formula; system; method; remark; result
the first transition state in the aqueous oxidation of the Si-Si bond of SiF3-SiH3 (a cluster model of silicon) by HO2⁻; "3 further explicit waters, etchant at 1 mol/L, multistep oxidation; at this point: Si-O forms and 2 H transfers"; ωB97M-V/SMD//B3LYP-D4; -; "Si-Si Wiberg bond order (bond to the leaving group) 0.93; intrinsic atomic orbital charge on the central Si 1.63 e; intrinsic atomic orbital charge on the leaving Si 0.35 e; Si-O Wiberg bond order (forming bond) 0.22"
gaseous Si(nPr)F3; name: trifluoro(propyl)silane; G0W0@ωB97X-D3(BJ)//ωB97X-D3(BJ); -; "binding energy of occupied level 7 (counted from the highest, with levels of like energy grouped) 15.4 eV; binding energy of occupied level 8 (counted from the highest, with levels of like energy grouped) 15.9 eV; binding energy of occupied level 9 (counted from the highest, with levels of like energy grouped) 16.6 eV; binding energy of occupied level 10 (counted from the highest, with levels of like energy grouped) 16.7 eV; binding energy of occupied level 11 (counted from the highest, with levels of like energy grouped) 17.3 eV; binding energy of occupied level 12 (counted from the highest, with levels of like energy grouped) 18.1 eV"
Si–H bond oxidation in SiH3-H by aqueous ClO⁻; stepwise oxidative pathway, 1 M etchant, 3 added explicit waters; ωB97M-V/SMD//B3LYP-D4; this method missed its lab check; "electronic energy of the reactant complex relative to the separated reactants -16.0 kJ/mol; electronic energy of the intermediate relative to the separated reactants (adduct) -3.8 kJ/mol; electronic energy of the second transition state relative to the separated reactants (H-O forms, Si-H breaks and O-Cl breaks) 44.5 kJ/mol; electronic energy of the product complex relative to the separated reactants -445.7 kJ/mol"
amorphous In-Ga-Zn oxide (In:Ga:Zn = 1:4:1); "Zn atom (bonded to 5 O; 3.92 Å from the defect) at an O vacancy holding one H (charge -1; as H on metal; the missing O was bonded to 3 Ga; nearest metals Ga at 1.6 Å, Ga at 1.7 Å, Ga at 2.1 Å, Ga at 3.4 Å and Ga at 3.5 Å)"; HSE06 on r²SCAN geometries; "such values missed their lab check; a learned potential made the glass; metals trap two of the electrons, and in HSE06 such forms are almost never as stable as charge +1"; quadrupole coupling C_Q of ⁶⁷Zn 14.7 MHz